According to r2SCAN, Ca$_6$PtZn$_5$ in Cmmm, orthorhombic has a wavelength (dip in reflectance) of 540 nm and a reflectance (dip in reflectance) of 42 %.
According to r2SCAN, Y$_4$TiRh$_5$ in P4/mmm, tetragonal has a wavelength (dip in reflectance) of 450 nm and a reflectance (dip in reflectance) of 39 %.